Hf₀.₅Zr₀.₅O₂ in the tetragonal P42/nmc structure with Y replacing 6.25% of the cations, charge-balanced by vacancies on 1.56% of the O sites, stress-free, one quasi-random Hf15Zr15Y2O63 cell; HSE06 on r2SCAN+rVV10 geometries (remark: not checked against measurements); theoretical bandgap (counting any defect levels): 5.8 eV
monoclinic (P21/c) Hf0.5Zr0.5O2 with Si on 6.25% of the cation sites, clamped to the polar phase's (111) plane at +1% biaxial strain, in its own lowest orientation, one quasi-random Hf15Zr15Si2O64 cell; HSE06 on r2SCAN+rVV10 geometries (remark: not checked against measurements; the monoclinic phase is strongly distorted); theoretical bandgap (counting any defect levels): 5.7 eV
P42/nmc tetragonal modification of Hf₀.₅Zr₀.₅O₂, clamped to the polar phase's (001) plane at -3% biaxial strain, in its own lowest orientation, one quasi-random Hf16Zr16O64 cell; HSE06 on r2SCAN+rVV10 geometries (remark: not checked against measurements); theoretical bandgap: 5.9 eV
wurtzite AlN with 41.7% Gd on the cation sublattice, stress-free, one quasi-random Al28Gd20N48 cell; HSE06 on r2SCAN+rVV10 geometries (remark: this method missed its lab check; 4f levels left out); theoretical bandgap (counting any defect levels): 3.3 eV